LaPbO2Br (I4mm, tetragonal), -1% biaxial strain in the (001) plane | HSE | theoretical band gap 4.04 eV
PtIrAl2 (Fm-3m, cubic) | r²SCAN | theoretical density 13.12 g cm⁻³ | average distance from each atom to its closest neighbor 2.627 Å | lattice parameter a 6.067 Å | average of the 8 shortest interatomic distances from the Ir site 2.627 Å
NiO (R-3m, rhombohedral), -2.25% uniaxial strain along [11-20], other dimensions held | PBEsol+DMFT | largest paramagnetic-state d-shell local moment at long times 1.872 μB | maximum equal-time d-shell moment 1.904 μB
ordered Sc0.5In0.5WN3 (Pm, monoclinic) | GGA-PBEsol | bulk modulus 110 GPa
Ti3MoSi2 (Cmmm, orthorhombic) | r²SCAN | electronic density of states near the Fermi level (within about 0.2 eV) 0.801 states/eV per atom | directionally averaged bare plasma frequency 3.545 eV | direction-averaged resistivity scaling figure of merit (ρ0λ) 12.49 10⁻¹⁶ Ω m²
Ni6Au3Zn2Cu (C2/m, monoclinic) | GGA-PBEsol | electronic density of states near the Fermi level (within about 0.4 eV) 1.098 states/eV per atom | spin polarisation of the electronic states near the Fermi level -29.47 % | modulus of rigidity (Hill average) 63.70 GPa | aggregate Young's modulus Y (VRH) 171.9 GPa | highest zone-center phonon frequency of the computed cell 249.5 cm-1 | highest spin moment of any atom 0.336 μB
Cs2ScAlTe4 (C2, monoclinic) | HSE | theoretical lowest direct band-gap energy E_dir 2.902 eV
TaTi4C5 (I4/m, tetragonal) | MS-PBEl | theoretical band gap 0.00 eV
Ni2In-type SrF2 | optB88-vdW | theoretical band gap 6.22 eV
Zr2Ga (P63/mmc, hexagonal) | HSE | electronic density of states near the Fermi level (within about 0.2 eV) 0.806 states/eV per atom
LiAg4H5 (I4/m), on the lattice of LiAg4F5 | SevenNet-l3i5 (machine-learned potential) (remark: doubtful) | frequency of the lowest Γ-point optical mode (negative values denote imaginary frequencies) -863.9 cm-1
Ti2NbSn (P4/mmm, tetragonal) | SOGGA11 | electronic density of states near the Fermi level (within about 0.2 eV) 0.775 states/eV per atom | avg. Fermi velocity vF 3.388 10⁵ m/s
AgBiSBr2 (Cmcm, orthorhombic) | r²SCAN | cell volume per atom 26.5 Å^3/atom
BeCu2Br2Cl2 (Fmm2, orthorhombic) | r²SCAN+D4 | ⟨ε∞⟩ 3.733 | long-wavelength refractive index n∞ averaged over polarisation directions 1.932
ZrRhPdAg (Pmmm) | HSE | electronic density of states near the Fermi level (within about 0.2 eV) 0.152 states/eV per atom | avg. Fermi velocity vF 4.996 10⁵ m/s
GdZn2Al2 (I4/mmm, tetragonal) | r²SCAN | theoretical band gap 0.00 eV